Computed values

crystal; case; method; r(Ni-P) [Å]
gaseous Ni(PMe3)⁺; doublet, cation of: (trimethylphosphine)nickel; ωB97X-D3(BJ); 2.235